{"compound": "Ga12MgSc3", "space_group": "P4/mmm", "method": "r2SCAN", "450 nm reflectance [%]": 74, "550 nm reflectance [%]": 74, "633 nm reflectance [%]": 73, "650 nm reflectance [%]": 73}